orthorhombic Ta2WGe6 [C222] by PBEsol => calculated VBM–CBM gap 0.00 eV
tetragonal HfNi4P2 [P42/mnm], (001) facet, 8.8 Å slab by vdW-DF3-opt1 => calculated VBM–CBM gap 0.00 eV
Ta6W5Mo [Immm], (010) surface, 6.8 Å film by HISS => calculated VBM–CBM gap 0.00 eV
cubic IrNiSi [F-43m], (110) facet, 11.5 Å slab by BLYP => calculated VBM–CBM gap 0.00 eV
tetragonal ScNi5Al4 [P4/mmm] by HSE06 => calculated VBM–CBM gap 0.00 eV
orthorhombic BaPtPdAl2 [Cmme], (110) facet, 8.9 Å slab by HISS => calculated VBM–CBM gap 0.00 eV
tetragonal Zr4CoPt [I422], (100) facet, 6.5 Å slab by r2SCAN => calculated VBM–CBM gap 0.00 eV
antiperovskite Sr3GeO [Pnma], (001) facet, 10.6 Å slab by HSE06 => calculated VBM–CBM gap 0.34 eV